First-principles data

crystal  symmetry  system  method  result
Mg2Ti2Ir2InAl  P-4m2  -  HSE06  calculated Eg^dir 1.553 eV; median optical transition energy 3.507 eV
Pb5CdSeTe5  P3m1  -2.4% biaxial strain in the (0001) plane, other dimensions held  HSE06  calculated energy gap 0.76 eV